Computed values

Q: What does PBEsol give for GaSb (F4̄3m, No. 216) (sheared along [112̄] on the (111) plane with hydrostatic pressure held at 4 GPa, remaining stresses relaxed, stress and strain referenced to the hydrostatically compressed crystal)?
A: The τ_true(γ = 21%) is 2.73 GPa, the τ_true(γ = 24.5%) is 2.70 GPa and the τ_true(γ = 28%) is 2.50 GPa.

Task: estimate the r2SCAN result for SrF2 (Fm-3m) (fluorite-type structure, in shear on (001) along [100], other stresses relaxed) (remark: past the first instability in r2SCAN).
Answer: τ_true(γ = 28%) 8.70 GPa, τ_true(γ = 31.5%) 9.39 GPa, τ_true(γ = 35%) 9.88 GPa, τ_true(γ = 38.5%) 10.1 GPa, τ_true(γ = 42%) 10.2 GPa and τ_true(γ = 45.5%) 9.98 GPa

Task: estimate the PBEsol result for Mo₅Si₃ (I4/mcm, No. 140) (W₅Si₃ prototype, fully relaxed shear in the (110)[001] slip system).
Answer: τ_true(γ = 21%) 16.7 GPa, τ_true(γ = 24.5%) 17.0 GPa and τ_true(γ = 28%) 16.7 GPa

Q: What does PBEsol give for Ag (Fm3̄m, No. 225) (fully relaxed (110)[001] shear deformation) (remark: past the first instability in r2SCAN)?
A: The τ_true(γ = 17.5%) is 7.50 GPa, the τ_true(γ = 21%) is 8.27 GPa, the τ_true(γ = 24.5%) is 8.37 GPa, the τ_true(γ = 26.2%) is 8.27 GPa and the τ_true(γ = 28%) is 8.02 GPa.